According to HSE06 on r2SCAN+rVV10 geometries, Si-alloyed polar Pca2₁ Hf₀.₂₅Zr₀.₇₅O₂ with Si on 3.12% of cation sites (unstressed, one Zr₂₄Hf₇SiO₆₄ SQS, uniform polarization inversion, polar → tetragonal → reversed polar) has a theoretical energy gap (at the transition state) of 5.69 eV. According to PBEsol ΔSCF on r2SCAN+rVV10 geometries, a C atom (in CH3; bonded to 3 H, and to Si of the surface) of reacted AlMe2Cl (split into CH3AlCl2 (with Cl from the slab, on Cl) and CH3 (on Si)) on Cl-terminated Si₀.₅Ge₀.₅(100)-(2×1) (one Cl per dimer atom) (surface coverage 0.82 nm⁻²) (remark: its lab check passed, but had no case like this; one random arrangement of the alloy; other products may be lower) has an EB(C 1s) (adsorbate-free surface E_vac = 0, calibrated to one experimental line) of 288.97 eV. According to RPBE, an individual tungsten adatom on a two-monolayer pseudomorphic molybdenum film on Ru(0001) (remark: not checked against measurements; the adatom is partly embedded, or the surface buckles under it; the added element's arrangement is assumed) has a surface migration energy by the hopping mechanism, easiest direction of 0.394 eV and an Ea for hopping along the second-fastest diffusion direction of 0.397 eV. At the r2SCAN+rVV10 level, the reaction Hf-O + CH3OH → Hf-OCH3 + H-O of one molecule with one Hf-O bond in amorphous phase of HfSiO₄ (reaction at one typical 2.19 Å bond, where the attacked Hf has 7 O ligands and the departing O binds 1 Si and 2 Hf at 87° and 136° to that bond) (remark: barely checked against measurements; a learned potential made the glass; other bonds change too; probably about 0.2 eV too low, to judge by coupled cluster on molecules; the search is unsure in glasses with a metal; includes the molecule's move from another atom, where it may react more easily; the attacked bond doesn't fully break) shows an activation energy relative to the molecule's lowest-energy state next to the bond of 2.95 eV. At the HSE06 on r2SCAN+rVV10 geometries level, magnesium- and zirconium-codoped wurtzite AlN, with 8.33% and 8.33% of cation sites occupied, respectively ((0001) film, -3% biaxial strain, one Al₄₀Mg₄Zr₄N₄₈ SQS, lowest-barrier unconstrained switching path found, 48 f.u.) shows a theoretical energy gap (at the transition state) of 3.07 eV. At the optB88-vdW//rev-vdW-DF2 level, the reaction N(CH3)3* → CH3N(CH2)CH3* + H* on Al/Cu-terminated η2-CuAl(001) (axes b < c < a) (remark: not checked against measurements) shows a ΔrE for separately adsorbed species of -0.16 eV. According to LAK on r2SCAN geometries, Mg-substituted GaAlAs₂ (P-4m2, 6.25% of Al atoms replaced, dopant density 6.8×10²⁰ cm⁻³) (neutral dopants arranged periodically in an ordered alloy, fixed undoped r2SCAN cell, without spin-orbit interaction) (remark: the same calculation in HSE06 missed its lab check) has a theoretical bandgap shift upon doping, measured between the host-like band edges of -0.034 eV. According to r2SCAN ΔSCF on r2SCAN+rVV10 geometries, a Cl atom (in Cl2Ge; bonded to Ge; one of 2 alike) of the adsorbed product of the step O-H* + O-GeCl3* → (O)2GeCl2* + HCl (earlier: GeCl4 binds at O-H and loses Cl as HCl) on amorphous SiO2 with 4.1 OH per nm² (coverage 0.69 per nm²) (remark: not checked against measurements; one small patch, and a learned potential made the glass; the surface is metastable, as it has a lower form; the product may have lower forms) has a Cl 2p3/2 core-electron binding energy shift (ΔCEBE) relative to Cl bound to Ge in an isolated GeCl₄ molecule of -0.68 eV, an initial-state component of the Cl 2p3/2 binding energy shift with respect to Cl bound to Ge in gaseous GeCl₄ of -0.06 eV and a screening contribution to the Cl 2p3/2 binding energy shift with respect to Cl bound to Ge in gaseous GeCl₄ of -0.62 eV.